Q: What does transition-state theory on HSE06-D3(BJ)//r2SCAN+rVV10 with a ωB97M-V cluster correction give for the etch step (*O)3SiF + HCl(g) + H2O(g) → (*O)2SiClF + *OH + H2O(g) (HCl breaking the Si-O back bond, with H2O as the proton's relay) on α-cristobalite SiO₂(101) surface with 4.9 single silanols/nm² (1.63 nm² cell) (remark: r2SCAN+rVV10 missed its lab check on barriers; a lower adsorbed state, with the proton already passed, may exist; the products lie above the transition state)?
A: The log10 of the rate constant in s⁻¹ for reaction from the adsorbed state at 25 °C is -14.4, the log10 of the rate constant in s⁻¹ for reaction from the adsorbed state at 250 °C is -2.7 and the log10 of the rate constant in s⁻¹ for reaction from the adsorbed state at 600 °C is 3.6.

Task: estimate the RPBE ΔSCF on r2SCAN+rVV10 geometries result for a Mo atom (in Cl4Mo; bonded to 4 Cl, and to 2 W of the surface) of the adsorbed product of the step MoCl5 → MoCl4* + Cl* on bare W(110) (coverage 0.88 per nm²) (remark: not checked against measurements; the product may have lower forms; less sure for a transition metal in a compound).
Answer: Mo 3d5/2 chemical shift ΔE_B referenced to Mo with 6 C neighbours in hexacarbonylmolybdenum vapour after adding the work function of the surface without the adsorbate -2.25 eV

Task: estimate the r2SCAN ΔSCF on HSE06 geometries result for an O atom (bonded to 2 Al at 1.84 to 1.99 Å, 1 Zr at 2.13 Å and 1 Hf at 2.25 Å; at the interface) in a stack of o-phase Hf₀.₅Zr₀.₅O₂(100) on an amorphous Al₂O₃ layer (remark: atoms' shifts narrowly missed their lab check; one small model of the interface; the alloy is an ordered stand-in).
Answer: O 1s core-level shift relative to the mean binding energy inside orthorhombic Hf₀.₅Zr₀.₅O₂ 0.96 eV

Q: What does PBE0-D3(BJ)//ωB97X-D3(BJ) give for gaseous OsBr2 (name: osmium dibromide) (remark: not checked against measurements)?
A: The IP_vert is 8.81 eV, the IP_ad is 8.79 eV, the EA_v is 2.75 eV, the adiabatic electron affinity is 2.78 eV and the anion vertical detachment energy is 2.84 eV.

Q: What does DD-PBE0 on HSE06 geometries give for a vacancy of Si in HfSiO4 (I41/amd) (charge 0, spin 1, about C1 symmetry, nucleus: O with 1 O at 1.21 Å, part of the defect and with the most spin) (remark: a lower, rearranged state exists; the state is in doubt)?
A: The ¹⁷O isotropic hyperfine coupling constant is -48.4 MHz, the ¹⁷O anisotropic HFCC A_aniso (A∥ = A_iso + 2A_aniso) is 51.8 MHz, the ¹⁷O NQCC is -8.20 MHz and the Voronoi spin population of the atom is 1.084 electrons.

Q: What does scalar-relativistic ωB97M-V give for an isolated neutral Ba–La atom pair (lowest electronic state found, relative to the separate atoms) (remark: not checked against measurements)?
A: The energy relative to the separated atoms at R = 1.4 Å is 87.56 eV, the energy relative to the separated atoms at R = 1.5 Å is 62.22 eV, the energy relative to the separated atoms at R = 1.6 Å is 43.45 eV, the energy relative to the separated atoms at R = 1.8 Å is 20.97 eV, the energy relative to the separated atoms at R = 2 Å is 9.712 eV and the energy relative to the separated atoms at R = 2.2 Å is 4.070 eV.

Q: What does PBEsol on r2SCAN+rVV10 geometries give for perovskite-phase GdScO₃ ((001) film at 0% biaxial strain, space group Pnma, pseudocubic axes a ≤ b) (remark: not checked against measurements; functionals give different space groups)?
A: The average a-axis dynamical effective charge of gadolinium is 4.05 e, the average Z*_bb(Gd) is 3.51 e, the Born effective charge along c averaged over all Gd ions is 4.05 e, the average a-axis dynamical effective charge of scandium is 4.09 e, the average Z*_bb(Sc) is 3.94 e and the Born effective charge along c averaged over all Sc ions is 4.08 e.

Q: What does r2SCAN+rVV10 give for a parallel bilayer of MoS2 with its upper layer shifted 1/6 of the cell's long diagonal from AbA AbA stacking (under a vertical pressure of 0.5 GPa, sites lettered from the bottom, anions in capitals, AbA BcB is at 1/3) (remark: not checked against measurements)?
A: The energy (enthalpy) difference with respect to the AbA BcB configuration is 52.57 meV per unit cell, the interlayer separation measured between the facing planes of atoms is 3.387 Å and the potential step (top vacuum minus bottom vacuum) is -10.5 mV.

Task: estimate the HSE06 (relaxed in HSE06) result for V_O in a-In-Ga-Zn-O (In:Ga:Zn = 5:1:3) (168-atom sample no. 4) (remark: a learned potential made the glass; not checked against measurements; the RPA puts such levels lower in energy; corrected for the glass's own relaxation).
Answer: CTL (+2/0) depth from the CBM, most stable site at each charge -0.45 eV

Q: What does r2SCAN-D4//ωB97X-D3(BJ) give for the homogeneous gas-phase protolytic reaction between ZrF₄ and N₂H₄ producing Zr(NH₂NH)F₃ and HF (remark: the same calculation in ωB97M-V missed its lab check on activation energies; the saddle lies below the separated products)?
A: The enthalpy of activation at 298 K (singlet pathway, from separated reactants) is 29.7 kJ mol⁻¹.

Q: What does r2SCAN+SOC give for rammelsbergite (As₂Ni) (#58) (r2SCAN structure, axes c < a < b)?
A: The a-axis ρ₀λ figure of merit in the constant-mean-free-path approximation is 18.7 ×10⁻¹⁶ Ω m², the ρλ along the b axis at constant λ is 18.1 ×10⁻¹⁶ Ω m², the resistivity–mean free path product for transport along c, constant-λ approximation is 14.5 ×10⁻¹⁶ Ω m² and the ρλ product (constant mean free path, from the direction-averaged conductivity) is 16.9 ×10⁻¹⁶ Ω m².

Task: estimate the HSE06 on r2SCAN geometries result for an O atom (bonded to 2 Ga and 2 Zn at 1.86 to 2.14 Å) in a-Ga-Zn-O (cation ratio Ga:Zn = 5:1) (defect-free, quenched sample 1) (remark: such values missed their lab check; a learned potential made the glass).
Answer: ¹⁷O quadrupole coupling constant (C_Q) -2.24 MHz